1. Hf2SiGe (space group C2/m), on the lattice of Ti2SiGe: r²SCAN mean distance to the nearest neighbour 2.617 Å, mean distance from the Hf site to its 12 nearest neighbours 2.799 Å
2. MgZnO2 (space group P3m1), +1.6% uniaxial strain along [0001]: PBE+D3 hole mass (harmonic mean over directions) 0.963 m_e